formula, symmetry, theory, K0 [GPa]
Li4ZnGa2, "R3m, no. 160", r²SCAN, 44